Computed values

When a (1 1 1)-oriented In$_8$Pt$_3$ surface (No. 221) is calculated with r2SCAN+rVV10, the work function φ is 3.95 eV.

When a (1 0 1)-oriented Ru$_2$MoZr surface (No. 139) is calculated with r2SCAN+rVV10, the work function φ is 3.37 eV.

When a (1 1 1)-oriented YLa$_3$Sb$_2$ surface (No. 115) is calculated with r2SCAN+rVV10, the work function φ is 3.10 eV.

When a (1 0 0)-oriented HfLu$_2$ surface (No. 12) is calculated with r2SCAN, the work function φ is 2.88 eV.

We ran r2SCAN+rVV10 on a (1 1 0)-oriented FeB-type PtY surface and found that its work function φ is 3.43 eV.

We ran r2SCAN+rVV10 on a (0 0 1)-oriented Hf$_2$Te surface (No. 12) and found that its work function φ is 3.48 eV.

We ran r2SCAN+rVV10 on a (0 0 1)-oriented Ta$_4$N$_5$ surface (No. 87) and found that its work function φ is 2.98 eV.

We ran r2SCAN on a (1 1 2)-oriented DyCaSi surface (No. 62) and found that its work function φ is 3.08 eV.

We ran r2SCAN+rVV10 on a (0 1 0)-oriented La$_8$Ca$_3$N$_9$H$_2$ surface (No. 12) and found that its work function φ is 2.24 eV.

We ran r2SCAN on a (0001)-oriented Cu$_2$YLiP$_2$ surface (No. 164) and found that its work function φ is 2.83 eV.

We ran r2SCAN+rVV10 on the (210) surface of CsRbPtGe (P21/m) and found that its work function φ is 2.08 eV.

We ran r2SCAN+rVV10 on a (0001)-oriented BiAuBa surface (No. 194) and found that its work function φ is 1.44 eV.

We ran r2SCAN+rVV10 on the (111) surface of ThRh3 (Pm-3m) and found that its work function φ is 3.93 eV.

We ran PBE on a (0 0 1)-oriented Ba$_2$GeSi surface (No. 59) and found that its work function φ is 1.73 eV.

When a (0 1 0)-oriented NiLa$_4$N surface (No. 63) (non-spin-polarized) is calculated with r2SCAN, the work function φ is 2.23 eV.

When the (110) surface of Ca2OsIr (Fm-3m) is calculated with r2SCAN+rVV10, the work function φ is 2.46 eV.

We ran PBE on a (0 0 1)-oriented WTi$_2$ surface (No. 139) and found that its work function φ is 3.32 eV.

When a (0001)-oriented Mo$_2$SrN$_3$ surface (No. 187) is calculated with r2SCAN+rVV10, the work function φ is 3.14 eV.

When a (0 0 1)-oriented Ru$_3$Sc$_2$La$_2$H$_2$ surface (No. 139) is calculated with r2SCAN, the work function φ is 2.77 eV.

When a (01$\bar{1}$5)-oriented Rh$_4$Nb surface (No. 166) is calculated with PBE, the work function φ is 4.78 eV.

When a (1 0 0)-oriented ullmannite-type PdSbS surface (No. 198) is calculated with r2SCAN+rVV10, the work function φ is 4.97 eV.

When a (0 1 0)-oriented RhTh surface (No. 63) is calculated with PBE, the work function φ is 3.86 eV.

When a (3 1 1)-oriented rock-salt ScC surface (No. 225) is calculated with r2SCAN+rVV10, the work function φ is 2.89 eV.

We ran r2SCAN on the (0001) surface of LaZr2W3Os3 (P-3m1) and found that its work function φ is 2.35 eV.